rhombohedral CuLaO₃, +2.4% uniaxial strain along [0001], other dimensions held; mBEEF; electronic density of states near the Fermi level (within about 0.2 eV) 0.267 states/eV per atom; total energy per atom referenced to zero strain 3.127 meV atom⁻¹; applied uniaxial stress (σ > 0 for tension) 5.393 GPa
BaCrO₃ (Pm3̄m, cubic), on the lattice of BaMoO3; DFT-r2SCAN; electronic density of states near the Fermi level (within about 0.2 eV) 0.776 states/eV per atom; spin polarization P close to the Fermi level 100 %; maximum local spin moment 2.029 μB
LaAl2Sb (P4/mmm); DFT-r2SCAN; electronic density of states near the Fermi level (within about 0.2 eV) 0.458 states/eV per atom
PSbZn (P3m1, trigonal); DFT-HSE06; electronic density of states near the Fermi level (within about 0.2 eV) 0.316 states/eV per atom; average v_F 8.829 10⁵ m/s
Ir₇Ni (Fm3̄m, cubic); DFT-PBEsol; electronic density of states near the Fermi level (within about 0.2 eV) 1.087 states/eV per atom; spin polarization P close to the Fermi level 2.54 %; Voigt–Reuss–Hill shear modulus 212.3 GPa; Hill Young's modulus E_H 532.8 GPa; elastic stiffness coefficient c11 575.6 GPa; elastic stiffness coefficient c12 255.3 GPa
Cu₃Ir (Pmmm, orthorhombic), on the lattice of IrRh3; OFR2; electronic density of states near the Fermi level (within about 0.2 eV) 0.920 states/eV per atom; average v_F 3.441 10⁵ m/s
C₃WZr₅ (P3m1, trigonal); DFT-r2SCAN (remark: doubtful); electronic density of states near the Fermi level (within about 0.2 eV) 0.727 states/eV per atom
L12 HfPt₃; DFT-HSE06; electronic density of states near the Fermi level (within about 0.2 eV) 0.046 states/eV per atom
AlCoTi (I4mm, tetragonal); AM05; electronic density of states near the Fermi level (within about 0.2 eV) 0.936 states/eV per atom; average v_F 2.289 10⁵ m/s; direction-averaged ω_p 3.490 eV; basal-plane Drude plasma energy ħω_p 3.353 eV; c-axis Drude plasma frequency 3.748 eV; direction-averaged resistivity scaling figure of merit (ρ_0λ) 12.19 10⁻¹⁶ Ω m²
As₂Ru₂Sr (I4/mmm, tetragonal); SCAN; electronic density of states near the Fermi level (within about 0.2 eV) 0.350 states/eV per atom
SiSn (P3m1), +2.4% biaxial strain in the (10-10) plane; DFT-PBEsol; electronic density of states near the Fermi level (within about 0.2 eV) 0.193 states/eV per atom; direction-averaged ω_p 2.394 eV; direction-averaged resistivity scaling figure of merit (ρ_0λ) 50.46 10⁻¹⁶ Ω m²; total energy per atom referenced to zero strain 9.492 meV atom⁻¹; average in-plane stress (tensile positive) 2.475 GPa
Hf₂O (Pnnm, orthorhombic); r²SCAN+SOC; electronic density of states near the Fermi level (within about 0.2 eV) 0.263 states/eV per atom
AgF₆Tc (R3̄, rhombohedral); WC; electronic density of states near the Fermi level (within about 0.2 eV) 1.618 states/eV per atom; elastic stiffness coefficient c12 28.76 GPa
Ca₂Ga₃Ru (R3̄m, rhombohedral); HSE12; electronic density of states near the Fermi level (within about 0.2 eV) 0.346 states/eV per atom
Hf₆N₂O (P3̄1m, trigonal); r²SCAN+rVV10; electronic density of states near the Fermi level (within about 0.2 eV) 0.629 states/eV per atom
Ir₂Mg₃Si₂Zn (P3m1, trigonal); DFT-HSE06; electronic density of states near the Fermi level (within about 0.2 eV) 0.166 states/eV per atom
YRh2NiB (P4/mmm), -1% uniaxial strain along [100]; r²SCAN-L; electronic density of states near the Fermi level (within about 0.2 eV) 0.071 states/eV per atom; total energy per atom referenced to zero strain 1.224 meV atom⁻¹; applied uniaxial stress (σ > 0 for tension) -2.810 GPa
NbWRhAl (P4mm); WC; electronic density of states near the Fermi level (within about 0.2 eV) 0.773 states/eV per atom; average v_F 3.115 10⁵ m/s
CN₂Nb₃Ru (Imm2, orthorhombic); HISS; electronic density of states near the Fermi level (within about 0.2 eV) 0.388 states/eV per atom
BCuTi (Cmcm, orthorhombic), -1.5% biaxial strain in the (001) plane; DFT-HSE06; electronic density of states near the Fermi level (within about 0.2 eV) 0.266 states/eV per atom; total energy per atom referenced to zero strain 6.020 meV atom⁻¹; average in-plane stress (tensile positive) -5.977 GPa
RhRu₇ (P6̄m2, hexagonal); DFT-HSE06; electronic density of states near the Fermi level (within about 0.2 eV) 0.640 states/eV per atom
ordered PbSi₀.₅Ge₁.₅ (Cm, monoclinic), at 6 GPa; DFT-r2SCAN; electronic density of states near the Fermi level (within about 0.2 eV) 0.049 states/eV per atom
Al₃CaFe₂ (P4/mmm, tetragonal), +2.25% shear strain between [110] and [001]; DFT (LDA); electronic density of states near the Fermi level (within about 0.2 eV) 1.091 states/eV per atom; spin polarization P close to the Fermi level -37.92 %; maximum local spin moment 1.338 μB
Se₂SnTa (P6̄m2, hexagonal), -1.5% uniaxial strain along [1-100]; rev-vdW-DF2; electronic density of states near the Fermi level (within about 0.2 eV) 0.431 states/eV per atom; average v_F 5.086 10⁵ m/s; total energy per atom referenced to zero strain 1.911 meV atom⁻¹; applied uniaxial stress (σ > 0 for tension) -1.755 GPa
CuMg₂Sc₂ (I4/mmm, tetragonal), -1.5% uniaxial strain along [100]; DFT-HSE06; electronic density of states near the Fermi level (within about 0.2 eV) 0.415 states/eV per atom
As₂Cu₂EuSr (P3̄m1, trigonal), on the lattice of SrCaCu2As2; optB86b-vdW+U; electronic density of states near the Fermi level (within about 0.2 eV) 0.100 states/eV per atom; spin polarization P close to the Fermi level 67.13 %; maximum local spin moment 6.725 μB
Pd₃Zn (Pm3̄m, cubic), -0.75% biaxial strain in the (001) plane; LDA (VWN); electronic density of states near the Fermi level (within about 0.2 eV) 1.044 states/eV per atom; average v_F 3.544 10⁵ m/s
CPbSi₆ (P4̄2m, tetragonal); rMGGAC; electronic density of states near the Fermi level (within about 0.2 eV) 0.123 states/eV per atom
Al₂CuNiPt₂Ti₂ (P4̄m2, tetragonal); SG4; electronic density of states near the Fermi level (within about 0.2 eV) 0.636 states/eV per atom
Ni4Zn3Al (I4/mmm), at 2.5 GPa; WC; electronic density of states near the Fermi level (within about 0.2 eV) 0.378 states/eV per atom
Al₄Mo₂Y (I4/mmm, tetragonal); DFT-r2SCAN; electronic density of states near the Fermi level (within about 0.2 eV) 0.454 states/eV per atom
AgAuBi₂In₂ (F222, orthorhombic); DFT-PBEsol; electronic density of states near the Fermi level (within about 0.2 eV) 0.385 states/eV per atom